## rhombohedral TiGaO3 (space group R3c, #161)
revTPSS results
density of electronic states g(E) within roughly 0.4 eV on either side of the Fermi level: 0.505 states/eV per atom
spin polarization near the Fermi level: 95.86 %
largest single-site spin moment (m_max): 0.852 Bohr magnetons

## trigonal SnSi2Ge3 (space group P3m1, #156), point defect In_Si (site 2 of 2), site fraction 1/8
r²SCAN results
density of electronic states g(E) within roughly 0.4 eV on either side of the Fermi level: 0.125 states/eV per atom

## rhombohedral ordered In0.5Ga0.5Te (space group R-3m, #166), point defect Pb_In, site fraction 1/13
GGA-PBE results
density of electronic states g(E) within roughly 0.4 eV on either side of the Fermi level: 0.410 states/eV per atom

## hP12-WB2, neutral point defect B_i, supercell of 48 atoms
r²SCAN+rVV10 results
density of electronic states g(E) within roughly 0.4 eV on either side of the Fermi level: 0.257 states/eV per atom

## trigonal ZrTiVN3 (space group P3m1, #156), neutral point defect Zr_V, supercell of 24 atoms
DFT-LDA results
density of electronic states g(E) within roughly 0.4 eV on either side of the Fermi level: 0.466 states/eV per atom
total magnetization of the cell: 0.002 Bohr magnetons
largest single-site spin moment (m_max): 0.001 Bohr magnetons

## TiSnS4 (space group P2/m)
rev-vdW-DF2 results
density of electronic states g(E) within roughly 0.4 eV on either side of the Fermi level: 0.232 states/eV per atom

## monoclinic Mo2ZrTi2N5 (space group C2/m, #12)
r²SCAN+SOC results
density of electronic states g(E) within roughly 0.4 eV on either side of the Fermi level: 0.414 states/eV per atom

## monoclinic NiAl7 (space group C2/m, #12), neutral point defect N_i, supercell of 32 atoms
r²SCAN results
density of electronic states g(E) within roughly 0.4 eV on either side of the Fermi level: 0.337 states/eV per atom

## hexagonal Zr2RuC (space group P6_3/mmc, #194), neutral point defect Vac_C, supercell of 32 atoms
GGA-PBEsol results
density of electronic states g(E) within roughly 0.4 eV on either side of the Fermi level: 0.664 states/eV per atom

## SbVS4 (space group P-6m2), Ge substituting for Sb, 1 in 4
DFT-LDA results
density of electronic states g(E) within roughly 0.4 eV on either side of the Fermi level: 0.593 states/eV per atom
spin polarization near the Fermi level: -6.69 %
largest single-site spin moment (m_max): 0.316 Bohr magnetons

## tetragonal Co2NiSi6 (space group I4/mmm, #139)
GGA-PBE results
density of electronic states g(E) within roughly 0.4 eV on either side of the Fermi level: 0.250 states/eV per atom

## monoclinic ordered PdSi0.25Ge0.75 (space group P2_1/m, #11)
GGA-PBE results
density of electronic states g(E) within roughly 0.4 eV on either side of the Fermi level: 0.276 states/eV per atom

## orthorhombic W3GeSi5 (space group Fmm2, #42), point defect Zr_W (next to 1 Ge and 9 Si), site fraction 1/9
GGA-PBE results
density of electronic states g(E) within roughly 0.4 eV on either side of the Fermi level: 0.213 states/eV per atom

## Pd2As (space group P31m), P substituting for As (site 1 of 2), 1 in 9
r²SCAN+rVV10 results
density of electronic states g(E) within roughly 0.4 eV on either side of the Fermi level: 0.502 states/eV per atom

## Ba2CoMnO5 (space group P4/mmm)
LDA+U results
remark: doubtful
density of electronic states g(E) within roughly 0.4 eV on either side of the Fermi level: 0.298 states/eV per atom
spin polarization near the Fermi level: -44.96 %

## RuCoAl2 (space group Fm-3m), neutral Al-on-Ru antisite, 32-atom cell
rev-vdW-DF2 results
density of electronic states g(E) within roughly 0.4 eV on either side of the Fermi level: 0.356 states/eV per atom

## SnGe (space group F-43m)
r²SCAN results
density of electronic states g(E) within roughly 0.4 eV on either side of the Fermi level: 0.036 states/eV per atom

## HfWTi2O8 (space group Cmm2), Bi substituting for Ti (site 2 of 2), 1 in 4
RPBE results
remark: doubtful
density of electronic states g(E) within roughly 0.4 eV on either side of the Fermi level: 0.359 states/eV per atom

## trigonal TaNbW2C4 (space group P3m1, #156), point defect Sb_Nb, site fraction 1/4
GGA-PBE results
density of electronic states g(E) within roughly 0.4 eV on either side of the Fermi level: 0.387 states/eV per atom

## orthorhombic TiNb2TaSi4 (space group Pmm2, #25), neutral point defect Vac_Ti, supercell of 32 atoms
GGA-PBEsol results
density of electronic states g(E) within roughly 0.4 eV on either side of the Fermi level: 0.485 states/eV per atom

## monoclinic Al4Hf2C5 (space group C2/m, #12), point defect N_C (next to 5 Al), site fraction 1/15
GGA-PBEsol results
density of electronic states g(E) within roughly 0.4 eV on either side of the Fermi level: 0.089 states/eV per atom

## potarite (PdHg) (space group P4/mmm, #123), point defect In_Hg, site fraction 1/16
GGA-PBE results
density of electronic states g(E) within roughly 0.4 eV on either side of the Fermi level: 0.332 states/eV per atom

## PdTa2S6, 2D slab
GGA-PBE results
remark: doubtful
density of electronic states g(E) within roughly 0.4 eV on either side of the Fermi level: 0.133 states/eV per atom

## orthorhombic NbTi3Si4 (space group Pmmm, #47), neutral point defect Vac_Ti (site 3 of 3), biaxial ε∥ = -1.2%, (001) plane in the ordered lattice's basis, cell size 32 atoms
GGA-PBEsol results
density of electronic states g(E) within roughly 0.4 eV on either side of the Fermi level: 0.597 states/eV per atom